Computed values

Compound, Space group, System, Method, Result
ordered RbAlSe1.5S0.5, "P1, no. 1", -, r2SCAN-L, formation energy from the elements -1.34 eV/atom
HfIrRh2, "P4/mmm, no. 123", "neutral antisite Rh on the Hf sublattice, 32-atom simulation cell", DFT (LDA), average DOS within approximately ±0.4 eV of the Fermi level 0.814 states/eV per atom
MoAl4, I4/m, "(101) surface, 12.4 Å film", optB88-vdW, average DOS within approximately ±0.2 eV of the Fermi level 0.537 states/eV per atom
Ba2SrCa, P4mm, "(110) surface, 6.8 Å film", r2SCAN+D3(BJ)-ATM+SOC, work function 2.37 eV